amorphous In-Ga mixed oxide with a molar In-to-Ga ratio of 2:1, In atom (bonded to 6 O; 2.67 Å from the defect) at an O vacancy holding one H (charge +1; as H on metal; the missing O was bonded to 2 In and 1 Ga; nearest metals Ga at 1.9 Å, In at 2.1 Å, In at 2.7 Å, In at 3.3 Å and In at 3.5 Å) | HSE06 on r²SCAN geometries (remark: such values missed their lab check, which had only other elements; a learned potential made the glass) | ¹¹⁵In nuclear quadrupole coupling constant (C_Q) -322 MHz
amorphous In-Zn oxide (In:Zn = 5:1), In atom (bonded to 6 O at 2.10 to 2.23 Å), defect-free, quenched sample 4 | r2SCAN (remark: such values missed their lab check, which had only other elements; a learned potential made the glass; the sign means little, as η is near 1) | ¹¹⁵In nuclear quadrupole coupling constant (C_Q) 104 MHz | quadrupole asymmetry parameter η 0.96
non-crystalline In2O3, In atom (bonded to 6 O at 2.12 to 2.34 Å), defect-free, quenched sample 7 | HSE06 on r²SCAN geometries (remark: such values missed their lab check, which had only other elements; a learned potential made the glass) | ¹¹⁵In nuclear quadrupole coupling constant (C_Q) 160 MHz
amorphous In-Ga-Zn oxide (In:Ga:Zn = 10:1:1), In atom (bonded to 6 O; 2.99 Å from the defect) at interstitial H (charge -1; as H on metal; nearest metals In at 1.9 Å, In at 2.0 Å, Zn at 2.5 Å, In at 3.0 Å and In at 3.6 Å) | r2SCAN (remark: such values missed their lab check, which had only other elements; a learned potential made the glass; usually not the lowest form at this charge) | ¹¹⁵In nuclear quadrupole coupling constant (C_Q) 238 MHz | quadrupole asymmetry parameter η 0.24
amorphous indium gallium zinc oxide with an atomic ratio of In:Ga:Zn = 3:2:1, In atom (neighbours O at 2.14, 2.15, 2.17, 2.21 and 2.21 Å; H at 1.87 Å; nearest metal Ga at 3.08 Å; 1.87 Å from the defect) at an O vacancy holding one H (charge +1; as H on metal; the missing O was bonded to 2 In and 1 Ga; nearest metals In at 1.9 Å, In at 2.1 Å, Ga at 2.7 Å, Ga at 3.1 Å and Ga at 3.4 Å) | r2SCAN (remark: such values missed their lab check, which had only other elements; a learned potential made the glass; the sign means little, as η is near 1) | ¹¹⁵In nuclear quadrupole coupling constant (C_Q) 121 MHz | quadrupole asymmetry parameter η 0.91
amorphous InGaZnO4 cooled from the melt at 3 K/ps, In atom (bonded to 6 O; 2.13 Å from the defect) at an O vacancy (charge +2; the missing O was bonded to 1 In, 1 Ga and 1 Zn; nearest metals In at 2.1 Å, Ga at 2.4 Å, Zn at 2.7 Å, Ga at 3.6 Å and Ga at 3.7 Å) | HSE06 on r²SCAN geometries (remark: such values missed their lab check, which had only other elements; a learned potential made the glass; includes a lasting rearrangement of the glass) | ¹¹⁵In nuclear quadrupole coupling constant (C_Q) 151 MHz
amorphous In-Zn mixed oxide with a molar In-to-Zn ratio of 2:1, In atom (bonded to 4 O; 3.09 Å from the defect) at interstitial H (charge -1; as a hydroxyl; nearest metals Zn at 2.4 Å, Zn at 2.5 Å, Zn at 2.5 Å, Zn at 2.6 Å and In at 3.0 Å) | LAK on r²SCAN geometries (remark: such values missed their lab check, which had only other elements; a learned potential made the glass; it may ionize in a larger cell; metals trap two of the electrons, and in HSE06 such forms are almost never as stable as charge +1) | ¹¹⁵In nuclear quadrupole coupling constant (C_Q) -253 MHz
amorphous In-Ga mixed oxide with a molar In-to-Ga ratio of 3:1, In atom (bonded to 5 O and 1 H; to 6 O without the defect; 1.95 Å from the defect) at an O vacancy holding two H (charge 0; as two H on metals; the missing O was bonded to 3 In and 1 Ga; nearest metals Ga at 2.1 Å, In at 2.2 Å, In at 2.2 Å, In at 2.3 Å and In at 3.6 Å) | r2SCAN (remark: such values missed their lab check, which had only other elements; a learned potential made the glass) | ¹¹⁵In nuclear quadrupole coupling constant (C_Q) 92 MHz | quadrupole asymmetry parameter η 0.43